{"compound": "baddeleyite-type titanium dioxide", "space_group": "P2₁/c", "system": "under an applied pressure of 6 GPa", "method": "LDA", "remark": "doubtful: it includes the strain energy of another functional's geometry", "enthalpy relative to the fluorite structure [meV/atom]": -211.6}
{"compound": "BiSb₃Se₄Te₂", "space_group": "Pm", "method": "HSE06@PBE", "calculated band gap [eV]": 0.6}